Simulation summary

SrTiO₃ (P4mm, No. 99) by GGA-PBE (remark: doubtful: it includes the strain energy of another functional's geometry) → E − E(R3m) 0.25 meV atom⁻¹
NiMo₂ (I4/mmm, No. 139) by GGA-PBE → heat of formation 0.21 eV per atom
NaSbSe₂ (R3̄m, No. 166) by GGA-PBEsol → density 4.959 g/cc, average nearest-neighbour interatomic distance 2.906 Å, lattice parameter along the a axis 4.088 Å, c 21.01 Å, mean Sb-site bond distance (CN = 6) 2.871 Å; vs measured: NaSbSe2 (β, NaCl type, high-temperature modification, Fm-3m): density 4.68 g/cm³ (directly measured, not X-ray density)
K2PNO6 (Pm) by HSE06@PBE → calculated E_g (direct) 5.170 eV
Ga₄Se₃S (Cm, No. 8) by rev-vdW-DF2 → heat of formation -0.60 eV per atom
ScPb₂TaO₆ (Pmm2, No. 25), Pmm2-ordered, unlike-pair fraction 67% by GGA-PBEsol (remark: doubtful) → hole eff. mass (directional harmonic avg.) 0.691 m0
Bi₂S₃, nanosheet, both in-plane lattice constants changed by +3.6% by GGA-PBEsol → calculated bandgap energy 0.72 eV
CuCoPtNi (Pmmm) by GGA-PBE → net magnetic moment μ 0.71 Bohr magnetons per atom
SrBaHf₂O₆ (P4/mmm, No. 123), uniaxially strained by -1.5% along [110] by HSE06@PBE → calculated E_g (direct) 5.581 eV
RbOH (Cmcm, No. 63), +3% shear deformation between [010] and [001] by LDA → electron effective mass 0.39 m0
Tl₂InBiF₆ (Fm3̄m, No. 225) by rSCAN → calculated bandgap energy 0.36 eV
CrFeCl₄ (Cm, No. 8), (001) plane strained biaxially by +1.2% by rev-vdW-DF2 → density of states within about 0.2 eV of the Fermi energy 0.639 states/eV per atom, spin polarization near the Fermi level -50.79 %, maximum local spin moment 3.601 μB, energy difference ΔE with respect to the unstrained lattice 1.359 meV atom⁻¹, mean in-plane stress σ_∥ (positive = tensile) 0.938 GPa
InGaO3 (R32), +2% biaxial strain in the (0001) plane, other dimensions held by PET-MAD-S 1.6 (machine-learned potential) → energy difference ΔE with respect to the unstrained lattice 13.48 meV atom⁻¹, mean in-plane stress σ_∥ (positive = tensile) 9.264 GPa
spinel Ni₂GeO₄, (001) plane strained biaxially by +1.5% by PBEsol0 → net magnetic moment μ 0.57 Bohr magnetons per atom
SnGe₅Se₂Te₄ (Cm, No. 8), uniaxially strained by -2% along [001] by GGA-PBE → atomic volume 26.8 Å^3/atom
ZnSnO₂ (P4mm, No. 99) by LDA → atomic volume 16.0 Å^3/atom
CdSnO₃ (R32, No. 155), (0001) plane strained biaxially by -1.5% by PBE+D3(BJ) (remark: doubtful: the gap is so narrow that the bands may be inverted) → electron effective mass 0.13 m0
TiTa2AlCo8 (P3m1) by rev-vdW-DF2 → density of states within about 0.4 eV of the Fermi energy 1.258 states/eV per atom, spin polarization near the Fermi level -11.08 %, maximum local spin moment 0.477 μB
Au₃InSn₄ (P3̄m1, No. 164) by r2SCAN+rVV10 → density of states within about 0.4 eV of the Fermi energy 0.386 states/eV per atom
ZrHf₄N₅ (Immm, No. 71) by GGA-PBEsol → heat of formation -1.98 eV per atom
Ti2TaNbRu4 (P4/mmm), +2% biaxial strain in the (001) plane by GGA-PBEsol → atomic volume 15.1 Å^3/atom
Ta₅C₆ (P6₃/mcm, No. 193) by PET-OMat-S (machine-learned potential) → Hill shear modulus 144.0 GPa, Hill-averaged Young's modulus 363.3 GPa, c11 471.3 GPa, c12 127.6 GPa, c13 166.9 GPa, c33 421.8 GPa
Al₈P₄Sb₃As (R3m, No. 160), -4.5% (0001) biaxial strain, out-of-plane dimension fixed by GGA-PBEsol → energy difference ΔE with respect to the unstrained lattice 55.46 meV atom⁻¹, mean in-plane stress σ_∥ (positive = tensile) -8.868 GPa
InAl2As3 (P3m1) by GW (G0W0 from PBE) → calculated bandgap energy 1.39 eV
Sr₂MgWO₆ (P4/mcc, No. 124) by GGA-PBE → atomic volume 13.0 Å^3/atom
Sn₃Ge₄Si₃ (Cm, No. 8), (112̄0) plane strained biaxially by +3% by GGA-PBEsol → atomic volume 26.2 Å^3/atom
Ag2In (P63/mmc) by WC → heat of formation -0.01 eV per atom
MoVP₂Cl₂ (P6̄m2, No. 187) by rev-vdW-DF2 → density of states within about 0.2 eV of the Fermi energy 0.892 states/eV per atom
Sb₂Te₃ (R3̄m, No. 166), (0001) plane strained biaxially by -4.5% by MACE-MPA-0+D3(BJ) (machine-learned potential) → lowest Γ-point phonon frequency excluding acoustic modes (imaginary reported as negative) 54.73 cm-1
HfZrTi₂S₈ (P3m1, No. 156), (0001) plane strained biaxially by +4.5% by PBE+D3(BJ) → energy difference ΔE with respect to the unstrained lattice 36.81 meV atom⁻¹, mean in-plane stress σ_∥ (positive = tensile) 6.383 GPa
Al₂PAs (P4̄m2, No. 115) by GGA-PBE → calculated E_g (direct) 1.464 eV
MgHgSeTe (Pmm2, No. 25) by PBEsol+D3 → atomic volume 30.3 Å^3/atom